orthorhombic K3 Nb1 Te4 in Pnma | HSE06 hybrid DFT | calculated band gap: 1.75 eV
tetragonal Sb16 Si9 Zn7 in P-4 | r2SCAN meta-GGA | volume: 27.7 Å³/atom
orthorhombic Al9 Co3 Nd2 in Cmcm | r2SCAN meta-GGA (remark: 4f moments left out) | magnetic moment: 0.00 μB/atom
Gd2Hf2O7 in Fd-3m | PBEsol, at the ground state's structure | estimated depth of Ce³⁺'s 5d level below the conduction band: -0.36 eV
marinite Li2Fe(SO4)2, (011) face | the study of adsorption in HSE06 (starting from r2SCAN's structures) | adsorption energy of CO by HSE06: -0.03 eV
orthorhombic La2 S1 Te2 in Cmc2_1 | r2SCAN+rVV10 | magnetic moment: 0.00 μB/atom
orthorhombic La3 O1 Si2 in Cmmm, (100) face | r2SCAN+rVV10 | work function: 2.64 eV
orthorhombic As3 In5 S3 in Pmm2 | HSE06 hybrid DFT | calculated least direct gap: 1.00 eV | calculated band gap with spin-orbit coupling: 0.98 eV